Simulation summary

| crystal | space group | system | theory | remark | Bader charge of the Fe atom (defect charge -1) [e] |
|---|---|---|---|---|---|
| alpha-quartz germanium dioxide | No. 152 | Fe<sub>i</sub> center | DFT (r2SCAN) | this charge state isn't settled | 1.05 |